PBEsol+D3 gives rhombohedral Hg₂Cd₃Se₂Te₃ (R3m) (remark: doubtful: it includes the strain energy of another functional's geometry) a formation energy from the elements of -0.24 eV/atom.
DFT-LDA gives C54 titanium digermanide (Fddd) (remark: doubtful: it includes the strain energy of another functional's geometry) a formation energy from the elements of -0.52 eV/atom.
revPBE predicts that NaBiZr2O6 (C2/m) (remark: doubtful: it includes the strain energy of another functional's geometry) has a formation energy from the elements of -2.40 eV/atom.
DFT-LDA gives sederholmite (nickel selenide) a formation energy from the elements of -0.30 eV/atom. Experiment gives NiSe (phase not stated) a formation enthalpy of -14.7 kcal/mol, or -0.319 eV/atom (precipitated).
MACE-MPA-0 (machine-learned potential) predicts that cubic LiNa₇Se₄ (P4̄3m) has a formation energy from the elements of -1.09 eV/atom.
BLYP gives VCr3 (Fm-3m) a formation energy from the elements of -0.04 eV/atom.
GGA-PBE predicts that TiBiRu2O6 (R3) (remark: doubtful: it includes the strain energy of another functional's geometry) has a formation energy from the elements of -1.28 eV/atom.
MACE-MPA-0 (machine-learned potential) predicts that tetragonal Pt₃W (I4/mmm) has a formation energy from the elements of -0.24 eV/atom.
PET-OMat-S (machine-learned potential) gives orthorhombic NiFeB₂ (Pmc2₁) a formation energy from the elements of -0.30 eV/atom.
GGA-PBE predicts that orthorhombic NiPtCoMn (Pmm2) (remark: doubtful: it includes the strain energy of another functional's geometry) has a formation energy from the elements of -0.10 eV/atom.
r²SCAN gives W2Mo (Cmme) (remark: doubtful: it includes the strain energy of another functional's geometry) a formation energy from the elements of 0.01 eV/atom.
WC predicts that monoclinic NiPtCoFe (Pm) (remark: doubtful: it includes the strain energy of another functional's geometry) has a formation energy from the elements of -0.05 eV/atom.
GGA-PBE gives Cd2PbO4 (I4/mmm) a formation energy from the elements of -0.60 eV/atom.
r²SCAN gives orthorhombic SnSi₃ (Fmm2) a formation energy from the elements of 0.21 eV/atom.
r²SCAN predicts that trigonal MgBeO₂ (P3m1) (remark: doubtful: it includes the strain energy of another functional's geometry) has a formation energy from the elements of -2.77 eV/atom.
GGA-PBE predicts that rhombohedral Al₃InO₆ (R3) (remark: doubtful: it includes the strain energy of another functional's geometry) has a formation energy from the elements of -2.56 eV/atom.
MS2 predicts that monoclinic Mg₅CaTe₆ (Cm) (remark: doubtful: it includes the strain energy of another functional's geometry) has a formation energy from the elements of -1.01 eV/atom.
GGA-PBEsol predicts that monoclinic Ga₃AlIn₂Sc₄N₁₀ (Cm) has a formation energy from the elements of -0.96 eV/atom.
PET-OMat-S (machine-learned potential) predicts that monoclinic Al₂GaInSe₅S (Pm) has a formation energy from the elements of -0.67 eV/atom.
GGA-PBE gives Ce2Ni5Cu5 (Amm2) a formation energy from the elements of -0.26 eV/atom.
AM05 gives Mg2Zn2SSeTe2 (Pm) a formation energy from the elements of -0.71 eV/atom.
GGA-PBEsol predicts that TaW2N3 (P-6m2) has a formation energy from the elements of -0.64 eV/atom.
GGA-PBEsol predicts that monoclinic magnesium metavanadate (MgV₂O₆) (C2/m) has a formation energy from the elements of -2.53 eV/atom. When it is measured, the formation enthalpy is -526.19 kcal/mol (298 K).
GGA-PBE gives an ultrathin sheet of WTa₃S₈ a formation energy from the elements of -1.00 eV/atom.
GGA-PBEsol gives trigonal Nb₂CN (P3̄m1) a formation energy from the elements of -0.98 eV/atom.
r²SCAN predicts that FeTeS (Pmn21) (remark: doubtful: it includes the strain energy of another functional's geometry) has a formation energy from the elements of -0.20 eV/atom.
PBE+D3(BJ) gives CdI2 (R3m) a formation energy from the elements of -0.86 eV/atom. In experiments on CdI2 (α (C6), P-3m1), the formation enthalpy is -200.7 kJ/mol (298 K).
MACE-MPA-0 (machine-learned potential) gives Pt3NiSi4 (Pm) a formation energy from the elements of -0.64 eV/atom.
GGA-PBE predicts that orthorhombic SnGeO₄ (Pmn2₁) has a formation energy from the elements of -1.44 eV/atom.
revPBE gives tetragonal Al₂Co₂Ti (I4mm) (remark: doubtful: it includes the strain energy of another functional's geometry) a formation energy from the elements of -0.45 eV/atom.
PET-OMat-S (machine-learned potential) gives trigonal NiPtCoFe₃ (P3m1) a formation energy from the elements of -0.06 eV/atom.
DFT-LDA gives an ultrathin sheet of Mo₂S₃Te a formation energy from the elements of -0.84 eV/atom.